Computed values

NaPtGa2 (R-3m) | r2SCAN+rVV10 | mean atomic volume: 19.4 Å³ per atom
KSc2OTe2 (P4/mmm) | PBEsol | mean atomic volume: 24.8 Å³ per atom